First-principles data

r²SCAN with semicore states predicts that the 96 O atoms in amorphous In-Ga-Zn-O (In:Ga:Zn = 1:3:2) (quenched structure 2, no defects) (remark: such values missed their lab check; a learned potential made the glass) has an average absolute nuclear quadrupole coupling constant C_Q of ¹⁷O across all sites of 4.28 MHz, an average magnitude of C_Q(¹⁷O) for the 67 O atoms bonded to 3 metals of 4.94 MHz and an average magnitude of C_Q(¹⁷O) for the 29 O atoms bonded to 4 metals of 2.77 MHz.

r²SCAN gives the 90 O atoms in amorphous In-Ga-Zn-O (In:Ga:Zn = 1:1:2) (quenched structure 4, no defects) (remark: such values missed their lab check; a learned potential made the glass) an average absolute nuclear quadrupole coupling constant C_Q of ¹⁷O across all sites of 3.53 MHz, an average magnitude of C_Q(¹⁷O) for the 37 O atoms bonded to 3 metals of 4.53 MHz and an average magnitude of C_Q(¹⁷O) for the 53 O atoms bonded to 4 metals of 2.83 MHz.

HSE06 on r²SCAN geometries predicts that the 105 O atoms in amorphous In-Ga-Zn-O (In:Ga:Zn = 10:1:1) (quenched structure 2, no defects) (remark: such values missed their lab check; a learned potential made the glass) has an average absolute nuclear quadrupole coupling constant C_Q of ¹⁷O across all sites of 3.24 MHz, an average magnitude of C_Q(¹⁷O) for the 36 O atoms bonded to 3 metals of 4.83 MHz and an average magnitude of C_Q(¹⁷O) for the 69 O atoms bonded to 4 metals of 2.41 MHz.

LAK on r²SCAN geometries gives the 96 O atoms in amorphous In-Ga-Zn-O (In:Ga:Zn = 4:2:3) (quenched structure 6, no defects) (remark: such values missed their lab check; a learned potential made the glass) an average absolute nuclear quadrupole coupling constant C_Q of ¹⁷O across all sites of 3.26 MHz, an average magnitude of C_Q(¹⁷O) for the 46 O atoms bonded to 3 metals of 4.34 MHz and an average magnitude of C_Q(¹⁷O) for the 49 O atoms bonded to 4 metals of 2.26 MHz.

HSE06 on r²SCAN geometries predicts that the 108 O atoms in amorphous Ga2O3 (defect-free, quenched sample 2) (remark: such values missed their lab check; a learned potential made the glass) has an average absolute nuclear quadrupole coupling constant C_Q of ¹⁷O across all sites of 5.14 MHz, an average magnitude of C_Q(¹⁷O) for the 3 O atoms bonded to 2 metals of 5.59 MHz, an average magnitude of C_Q(¹⁷O) for the 93 O atoms bonded to 3 metals of 5.46 MHz and an average magnitude of C_Q(¹⁷O) for the 12 O atoms bonded to 4 metals of 2.61 MHz.

LAK on r²SCAN geometries gives amorphous In-Ga-Zn-O (In:Ga:Zn = 1:2:1) (free of defects) (remark: such values missed their lab check; a learned potential made the glass) a mean absolute ¹⁷O quadrupolar coupling constant C_Q averaged over 4 quenched samples of 3.88 MHz, a mean absolute ¹⁷O quadrupolar coupling constant C_Q (minimum of 4 quenched samples) of 3.74 MHz, a mean absolute ¹⁷O quadrupolar coupling constant C_Q (maximum of 4 quenched samples) of 4.07 MHz, a scatter (1σ) of the mean size of the quadrupole coupling C_Q of ¹⁷O (over 4 quenched samples) of 0.15 MHz, a mean size of the quadrupole coupling C_Q of ⁶⁷Zn (mean over 4 quenched samples) of 23.7 MHz and a mean size of the quadrupole coupling C_Q of ⁶⁷Zn (lowest of 4 quenched samples) of 22.0 MHz.

HSE06 on r²SCAN geometries predicts that the 91 O atoms in amorphous In-Ga-Zn-O (In:Ga:Zn = 2:1:2) (quenched structure 4, no defects) (remark: such values missed their lab check; a learned potential made the glass) has an average absolute nuclear quadrupole coupling constant C_Q of ¹⁷O across all sites of 3.53 MHz, an average magnitude of C_Q(¹⁷O) for the 33 O atoms bonded to 3 metals of 4.94 MHz and an average magnitude of C_Q(¹⁷O) for the 57 O atoms bonded to 4 metals of 2.75 MHz.

LAK on r²SCAN geometries predicts that the 96 O atoms in Ga-Zn-O in the amorphous phase (Ga:Zn at. ratio 2:1) (quenched structure 2, no defects) (remark: such values missed their lab check; a learned potential made the glass) has an average absolute nuclear quadrupole coupling constant C_Q of ¹⁷O across all sites of 4.47 MHz, an average magnitude of C_Q(¹⁷O) for the 76 O atoms bonded to 3 metals of 4.77 MHz and an average magnitude of C_Q(¹⁷O) for the 18 O atoms bonded to 4 metals of 3.20 MHz.